Simulation summary

HSEsol predicts that MoZrO4 [I41/amd] has a theoretical minimum vertical gap between the valence and conduction bands of 3.01 eV, a ρ of 6.86 g/cm³ and an energy above the convex hull of competing phases of 79 meV/atom.
HSE06 predicts that Mg3V2O8 [Cmce] has a theoretical minimum vertical gap between the valence and conduction bands of 4.97 eV. As measured, Mg3V2O8 (Cmce) has an optical gap of 3.85 eV (fundamental absorption boundary, optical absorption).